Simulation summary

- AuAl (P213): r2SCAN atomic volume 17 Å³ per atom
- SrCaAuAl (Amm2): PBEsol atomic volume 28 Å³ per atom